DFT results

Within LAK on r²SCAN geometries, an O atom (neighbours Ga at 1.87 Å (which has 4 O), In at 2.15 Å (4 O), In at 2.21 Å (6 O), In at 2.54 Å (6 O); 3.45 Å from the defect) at an O vacancy holding one H (charge 0; as H on metal; the missing O was bonded to 1 In, 1 Ga and 2 Zn; nearest metals Ga at 1.8 Å, Zn at 1.9 Å, Zn at 2.2 Å, In at 2.4 Å and Zn at 3.4 Å) in melt-quenched amorphous InGaZnO4 (quench rate 270 K/ps) (remark: a learned potential made the glass; it may ionize in a larger cell; this form is never the stable one in HSE06) is found to have a net s spin on the atom (in its PAW sphere) of 0.007 electrons and a net p spin on the atom (in its PAW sphere) of 0.043 electrons.